Calculated properties

When Hf2ZrTiO8 (C222, no. 21) is calculated with PET-OMat-S (machine-learned potential), the excess enthalpy over a mechanical mixture of I-4m2 HfTiO4 and I-4m2 HfZrO4 is 4.990 meV atom⁻¹.